DFT results

## Bi<sub>2</sub>FeAlO<sub>6</sub> (R3)
DFT-PBEsol results
remark: not the ground state; doubtful
direction-averaged hole mass m<sub>h</sub> (harmonic mean): 3.341 mₑ

## B2 NiMn, -1% biaxial strain parallel to (001)
DFT (LDA) results
magnetic moment: 2.2 Bohr magnetons per atom

## HfSiCSn (R3m)
rVV10 results
lowest ω<sub>opt</sub>(Γ) (< 0 if imaginary): 23.09 cm-1

## TaNb4N5 (Amm2)
DFT-PBEsol results
longest Ta bond length in the first coordination shell: 2.212 angstrom